Relaxed structures from a DFT study of a C vacancy near the interface of SiO2 on 4H-SiC(1-100)

They can include metastable forms and reference structures, such as a clean host or a free molecule. Learned potentials proposed many of the starting structures, and made any amorphous part.

A periodic cell (C159H8O138Si224, charge -1, net moment 1 μB), relaxed in HSE06:
529
Lattice="12.3112 10.0772 0 -12.3112 10.0772 0 -0.1149 0.7693 25.09" pbc="T T T"
Si -4.681 5.163 0.195
Si 4.529 5.278 0.188
C -4.54 7.069 0.211
C 7.77 7.075 0.211
C -7.699 7.19 0.167
C 4.611 7.191 0.173
H -9.27 10.025 0.188
H 3.039 10.024 0.199
Si -4.681 15.246 0.197
Si 4.531 15.353 0.188
Si 1.482 5.292 0.334
C 1.494 7.181 0.26
Si 1.482 15.368 0.331
C 1.494 17.259 0.253
Si -1.559 5.143 0.375
C -1.563 7.035 0.387
Si -1.56 15.221 0.37
C -1.565 17.113 0.382
Si 3.03 2.784 1.131
C -3.157 4.539 1.144
Si -9.249 7.759 1.144
Si -6.139 7.767 1.067
Si 6.168 7.768 1.076
Si 3.03 12.858 1.136
C -3.156 14.616 1.142
C -6.232 14.654 1.06
C 6.079 14.65 1.06
Si -0.013 2.646 1.177
Si -3.123 2.694 1.245
C -0.007 4.533 1.192
C 3.038 4.677 1.198
Si -3.092 7.752 1.219
Si -0.025 7.756 1.209
Si 3.061 7.758 1.155
Si 9.218 7.755 1.216
C -9.263 9.627 1.211
C -3.114 9.649 1.202
C -0.071 9.634 1.219
C 3.047 9.625 1.222
C -6.138 9.652 1.177
C 6.17 9.651 1.183
C 9.196 9.651 1.2
Si -0.012 12.721 1.179
Si -6.21 12.768 1.153
Si -3.122 12.771 1.245
Si 6.099 12.765 1.156
C -0.007 14.609 1.188
C 3.038 14.752 1.196
Si -0.027 17.834 1.199
C -0.073 19.713 1.21
C 1.534 2.084 2.04
Si -7.713 10.278 2.035
Si 4.595 10.274 2.047
C -7.757 12.178 2.011
C 1.534 12.159 2.045
C 4.553 12.174 2.017
C -1.565 2.077 2.084
Si -10.807 10.269 2.055
Si -4.642 10.264 2.107
Si -1.583 10.258 2.119
Si 1.504 10.265 2.068
Si 7.668 10.264 2.11
Si 10.727 10.261 2.112
C -4.674 12.16 2.079
C -1.564 12.154 2.087
C 7.636 12.16 2.081
Si -6.197 5.212 2.884
Si -3.128 5.208 2.93
Si 6.112 5.215 2.888
C -6.158 7.112 2.861
C 3.054 7.134 2.94
C 6.145 7.114 2.875
Si -3.129 15.285 2.928
C 3.057 17.211 2.928
Si -0.024 5.197 2.967
Si 3.047 5.247 2.965
C -3.098 7.103 2.964
C -0.02 7.097 2.965
Si -0.025 15.273 2.961
Si 3.048 15.323 2.96
C -3.103 17.181 2.961
C -0.023 17.174 2.954
Si -1.567 2.7 3.845
Si 1.517 2.704 3.826
C -4.666 4.589 3.809
C -1.582 4.587 3.825
C 4.589 4.599 3.815
Si -7.704 7.748 3.791
Si -4.644 7.731 3.822
Si 4.595 7.747 3.818
Si 7.663 7.731 3.826
C -10.808 9.63 3.829
C -7.712 9.637 3.811
C 1.502 9.628 3.842
C 4.595 9.635 3.825
Si -7.738 12.785 3.806
Si -4.657 12.78 3.839
Si -1.566 12.775 3.847
Si 1.516 12.776 3.83
Si 4.571 12.78 3.81
Si 7.653 12.779 3.841
C -4.665 14.668 3.808
C -1.581 14.663 3.823
C 1.515 14.667 3.849
C 4.588 14.672 3.811
Si -1.562 17.804 3.847
Si 1.517 17.82 3.833
C 1.515 4.592 3.854
Si -1.558 7.726 3.859
Si 1.516 7.74 3.856
C -4.64 9.619 3.857
C -1.571 9.616 3.87
C 7.669 9.619 3.86
C 10.738 9.616 3.863
Si -0.028 0.179 4.728
C -0.027 2.075 4.711
Si 3.047 10.249 4.726
Si -9.26 10.258 4.705
Si -6.185 10.26 4.715
Si -3.105 10.254 4.745
Si -0.028 10.252 4.745
Si 6.124 10.258 4.723
Si 9.205 10.255 4.743
C 3.046 12.149 4.709
C -9.263 12.153 4.702
C -6.197 12.153 4.693
C -3.11 12.152 4.721
C -0.027 12.152 4.717
C 6.113 12.152 4.697
C 9.202 12.152 4.721
Si -4.651 5.221 5.592
Si -1.571 5.221 5.608
Si 1.506 5.221 5.635
Si 4.584 5.225 5.598
C -7.712 7.117 5.574
C -4.645 7.112 5.592
C -1.562 7.11 5.626
C 1.509 7.113 5.636
C 4.577 7.12 5.612
C 7.663 7.114 5.597
Si -4.654 15.299 5.592
Si -1.574 15.297 5.602
Si 1.507 15.297 5.623
Si 4.59 15.298 5.588
C -1.567 17.187 5.614
C 1.512 17.191 5.611
Si -0.033 2.699 6.486
C -3.108 4.589 6.483
C -0.045 4.584 6.5
C 3.055 4.593 6.502
Si -6.178 7.739 6.476
Si -3.106 7.737 6.495
Si -0.025 7.73 6.546
Si 6.126 7.739 6.487
C -9.262 9.621 6.477
C -6.18 9.626 6.482
C -3.1 9.627 6.508
C -0.031 9.622 6.514
C 3.041 9.621 6.502
C 6.129 9.627 6.489
C 9.212 9.627 6.507
Si -9.269 12.78 6.476
Si -6.187 12.777 6.461
Si -3.102 12.778 6.495
Si -0.034 12.777 6.49
Si 3.04 12.773 6.48
Si 6.123 12.775 6.465
Si 9.21 12.778 6.496
C -6.19 14.663 6.465
C -3.108 14.668 6.482
C -0.043 14.668 6.499
C 3.054 14.667 6.497
C 6.12 14.663 6.466
Si -3.107 17.816 6.494
Si -0.032 17.813 6.504
Si 3.06 17.812 6.483
C -0.032 19.698 6.496
Si 3.025 7.731 6.568
C 1.498 2.057 7.345
C -7.722 12.146 7.322
C 4.588 12.148 7.329
C -1.561 2.08 7.393
Si 1.504 10.243 7.408
Si 4.584 10.25 7.369
Si -10.804 10.251 7.369
Si -7.722 10.254 7.353
Si -4.64 10.259 7.373
Si -1.561 10.259 7.405
Si 7.669 10.258 7.375
Si 10.751 10.261 7.395
C -4.648 12.152 7.35
C -1.563 12.162 7.395
C 1.495 12.15 7.359
C 7.663 12.152 7.352
C -6.173 7.111 8.241
C 6.139 7.112 8.248
Si -6.192 15.298 8.233
Si 6.123 15.297 8.234
Si -3.1 5.224 8.263
Si -0.043 5.219 8.29
Si 3.044 5.226 8.299
C -3.119 7.116 8.262
C -0.055 7.097 8.313
Si -3.104 15.305 8.261
Si -0.05 15.3 8.281
Si 3.055 15.296 8.282
C -3.102 17.196 8.266
C -0.038 17.191 8.285
C 3.061 17.189 8.267
C 2.999 7.11 8.384
Si 1.49 2.677 9.114
C 1.497 4.537 9.113
C -4.655 4.59 9.092
Si -7.691 7.726 9.139
C -10.809 9.62 9.148
C -7.714 9.607 9.116
C -4.633 9.629 9.141
C 4.594 9.608 9.13
C 7.68 9.629 9.143
Si -7.717 12.776 9.074
Si -4.647 12.782 9.118
Si 1.486 12.773 9.125
Si 4.592 12.775 9.08
Si 7.664 12.78 9.12
C -4.654 14.67 9.091
C 1.491 14.665 9.145
Si 1.513 17.814 9.149
Si -1.556 2.709 9.182
C -1.585 4.594 9.207
C 4.615 4.581 9.159
Si -4.643 7.744 9.15
Si -1.597 7.735 9.181
Si 4.605 7.717 9.159
Si 7.672 7.744 9.151
C -1.558 9.635 9.178
C 1.492 9.641 9.178
C 10.757 9.632 9.171
Si -1.562 12.796 9.181
C -1.586 14.686 9.205
C 4.609 14.666 9.164
Si -1.58 17.822 9.18
Si 1.358 7.722 9.481
C -9.254 12.106 9.898
C -6.199 12.14 9.949
C 3.053 12.122 9.907
Si -9.249 10.218 10
Si 3.049 10.216 10.01
Si -6.183 10.259 9.986
Si -3.095 10.271 10.043
Si 6.125 10.256 9.992
Si 9.217 10.271 10.038
C 6.11 12.141 9.952
C -3.116 12.157 10.013
C 9.197 12.152 10.013
C -0.012 2.085 10.096
Si -0.023 10.301 10.08
C -0.023 12.201 10.097
Si -0.021 20.343 10.076
Si -4.659 5.233 10.837
Si -4.652 15.31 10.836
Si 1.539 5.257 10.856
C -7.651 7.108 10.924
C -4.648 7.131 10.933
C 4.739 7.094 10.927
C 7.706 7.132 10.934
Si 1.484 15.308 10.911
C 1.52 17.198 10.925
Si 4.674 5.206 10.966
Si -1.586 5.263 11.008
C -1.666 7.144 10.987
Si -1.589 15.333 11.012
Si 4.65 15.293 10.973
C -1.589 17.226 10.985
Si -0.014 7.86 11.502
Si -9.264 12.766 11.591
Si 3.038 12.771 11.6
C 3.072 4.556 11.718
Si 3.148 7.65 11.702
C -6.173 9.674 11.749
Si -6.237 12.746 11.7
Si 6.071 12.747 11.702
C 3.036 14.661 11.733
C -3.186 4.562 11.772
Si -6.144 7.803 11.824
Si 6.205 7.801 11.832
C -9.236 9.561 11.783
C 3.079 9.556 11.792
C -3.097 9.7 11.833
C 6.146 9.675 11.76
C 9.228 9.697 11.825
Si -3.101 12.765 11.781
Si 9.216 12.763 11.781
C -6.086 14.616 11.845
C -3.183 14.642 11.772
C 6.21 14.621 11.842
Si -0.024 17.837 11.801
Si 3.108 17.768 11.765
Si 0.003 2.764 11.904
C -0.026 4.65 11.89
Si -3.155 7.821 11.871
C -0.044 9.694 11.872
Si -0.015 12.828 11.918
C -0.043 14.726 11.922
Si -3.12 17.898 11.863
C -0.013 19.7 11.873
C 1.625 2.051 12.637
Si -7.717 10.27 12.637
Si 4.591 10.268 12.645
C 1.619 12.127 12.64
C -7.785 12.151 12.575
C -4.703 12.198 12.624
C 4.52 12.166 12.58
C 7.61 12.2 12.624
C -1.564 2.09 12.696
Si -10.737 10.226 12.674
Si 1.563 10.216 12.669
Si -4.665 10.335 12.656
Si 7.656 10.335 12.658
C -1.584 12.18 12.713
Si -1.554 10.307 12.785
Si 10.768 10.297 12.769
O 0.296 7.139 12.97
O -3.614 4.943 13.127
O -3.605 15.018 13.127
O 3.323 6.91 13.19
O 3.277 16.999 13.22
O -0.07 17.18 13.304
Si 3.027 5.324 13.403
Si 2.986 15.409 13.434
Si 0.183 5.591 13.501
O -5.938 7.513 13.456
O 6.418 7.507 13.462
O -3.354 7.575 13.506
Si -5.146 14.521 13.502
Si 7.157 14.521 13.497
O -3.312 17.648 13.497
Si 0.084 15.584 13.604
H -1.63 2.477 13.721
H -1.66 12.584 13.73
O 2.135 2.514 13.922
O 2.126 12.606 13.921
O -4.989 12.911 13.863
O 7.321 12.913 13.863
H -7.683 9.81 14.041
H 4.641 9.83 14.054
Si -8.537 12.851 14.098
Si 3.764 12.857 14.105
O 1.607 5.226 14.157
O -10.58 9.727 14.21
O -4.716 9.739 14.175
O 1.724 9.746 14.214
O 7.634 9.734 14.176
O 1.563 15.325 14.182
O 4.033 4.393 14.292
Si -4.667 8.114 14.324
Si 7.689 8.108 14.323
O 10.819 9.824 14.34
O 3.998 14.482 14.311
O -1.505 9.839 14.361
O -5.692 5.122 14.826
O -0.844 5.36 14.753
O -5.645 15.202 14.846
O -0.915 15.171 14.805
O -8.114 12.171 15.478
O 4.201 12.176 15.477
Si 1.761 9.012 15.641
O 2.793 7.753 15.727
O 2.796 17.846 15.749
Si 1.771 19.11 15.661
O 7.701 7.843 15.92
O -4.661 7.853 15.921
O 0.234 8.53 15.931
Si -1.122 9.429 15.879
Si -1.115 19.55 15.875
O 0.243 18.662 15.98
O -1.2 3.227 16.332
Si -0.905 4.826 16.287
O 5.081 6.425 16.435
Si -0.965 14.766 16.366
Si -6.191 15.257 16.358
Si 6.115 15.253 16.353
O -7.223 6.43 16.452
O -1.279 13.182 16.458
O -2.352 8.706 16.61
O 9.98 8.76 16.636
O -10.007 10.131 16.741
O 2.282 10.099 16.741
O 11.523 10.811 16.697
Si 3.993 7.542 16.809
Si -8.311 7.55 16.824
O -0.774 10.705 16.791
Si -8.094 12.94 16.899
Si 4.207 12.933 16.905
O -6.796 13.874 16.937
O 5.492 13.886 16.954
O 2.995 3.902 17.092
O 0.506 5.031 17.101
O -2.145 5.504 17.063
O -7.671 9.047 17.081
O 4.63 9.04 17.068
O 2.964 13.946 17.1
O 0.456 15.013 17.142
O -2.177 15.533 17.088
O -4.853 5.278 17.194
Si -3.805 8.377 17.23
Si 8.529 8.385 17.238
O -4.888 15.389 17.255
Si -0.595 2.145 17.378
Si -0.599 12.119 17.467
O 0.948 2.514 17.674
Si -8.699 10.177 17.705
Si 3.597 10.162 17.695
O 0.946 12.513 17.717
Si 1.564 4.007 17.808
Si 1.542 14.014 17.839
O -8.112 11.675 17.918
O 4.188 11.659 17.911
Si -3.491 5.554 17.963
O -4.528 9.656 17.973
O 7.77 9.651 17.968
Si -3.508 15.633 18
O 3.272 7.126 18.206
O 3.276 17.209 18.217
O -3.64 7.154 18.317
O -3.606 17.243 18.328
O -1.278 2.212 18.84
O -1.264 12.222 18.928
O -3.431 4.388 19.108
O -3.436 14.464 19.141
O -9.096 9.626 19.177
O 3.208 9.616 19.172
O 1.833 4.398 19.353
O 1.819 14.42 19.376
Si 3.342 8.04 19.542
Si -4.298 10.225 19.508
Si 8.002 10.226 19.5
Si -8.965 8.049 19.55
O 9.568 9.808 19.639
O -2.73 9.812 19.652
O -4.428 11.887 19.785
O 7.877 11.89 19.768
O -7.494 7.797 20.158
O 4.812 7.791 20.154
Si -3.759 13.354 20.309
Si 8.557 13.358 20.279
Si -1.025 2.206 20.444
O -0.61 8.2 20.365
O -0.61 18.273 20.357
O 2.084 7.649 20.451
O -5.306 9.339 20.478
O 6.996 9.343 20.476
Si -1.032 12.266 20.529
O 2.086 17.737 20.454
Si -1.637 19.487 20.742
Si 1.217 4.377 20.846
Si -1.64 9.404 20.767
O 0.205 3.121 20.938
Si 1.212 14.44 20.872
O -2.395 2.826 21.031
O 0.403 5.772 21.047
O 11.537 10.769 20.973
O 0.192 13.195 21.011
O 0.413 15.847 21.045
Si 0.622 7.378 21.07
Si -6.204 8.09 21.078
Si 6.1 8.092 21.075
O -0.786 10.755 21.063
O -2.408 12.903 21.081
Si 0.622 17.456 21.066
O -5.377 6.702 21.255
O 6.929 6.705 21.251
O -4.528 14.29 21.429
O 7.796 14.289 21.409
O 2.421 4.167 21.945
O -2.621 8.989 21.972
O 9.711 9.006 21.969
O 2.431 14.237 21.954
Si -4.506 5.665 22.163
Si -4.511 15.751 22.166
O -3.075 16.535 22.349
O -3.068 6.443 22.356
O -6.825 8.362 22.538
O 5.481 8.362 22.536
O 0.64 7.909 22.582
O 0.638 17.986 22.578
Si -2.927 7.898 23.089
O -9.374 8.984 23.143
O 2.937 8.98 23.147
Si -2.927 17.991 23.082
Si 2.733 4.519 23.498
Si 2.739 14.59 23.506
Si -7.835 8.938 23.634
Si 4.474 8.936 23.638
O -4.986 5.473 23.715
Si 1.409 8.795 23.671
O -11.552 10.304 23.702
O 0.765 10.303 23.712
O -4.988 15.561 23.717
Si 1.408 18.874 23.664
O 4.083 5.427 23.766
O -7.339 10.499 23.761
O 4.969 10.497 23.765
O 4.089 15.498 23.767
O 1.452 5.428 23.923
O -4.3 8.239 23.93
O 8.011 8.249 23.928
O -1.815 10.944 23.923
O 10.491 10.949 23.917
O -4.659 10.976 23.886
O 7.647 10.978 23.888
O 1.456 15.501 23.922
H -1.626 15.58 24.047
H -1.623 5.501 24.052
O -1.655 8.113 24.073
O -1.657 18.195 24.069
Si -0.331 1.037 24.587
O 2.854 3.272 24.571
Si -0.328 11.111 24.595
Si -6.133 11.195 24.578
Si 6.174 11.194 24.583
Si -3.238 11.282 24.631
Si 9.069 11.284 24.629
O 2.856 13.344 24.578
O -0.093 2.653 24.787
O -0.091 12.727 24.79
O -6.346 12.802 24.764
O 5.96 12.8 24.768
O -3.227 12.902 24.835
O 9.08 12.904 24.834
